Gd₂MoO₃(SeO₃)₃ in No. 2 by r2SCAN meta-GGA => elastic constant (C45) 5.2 GPa, elastic constant (C46) 1.5 GPa, elastic constant (C56) 4.9 GPa
RbAuO₂ in No. 63 by r2SCAN meta-GGA => elastic constant (C44) 17.8 GPa, elastic constant (C55) 6.6 GPa, elastic constant (C66) 7.0 GPa